formula	symmetry	functional	ΔEf [eV atom⁻¹]
monoclinic Ba3InP	C2/m	r2SCAN+rVV10	-0.8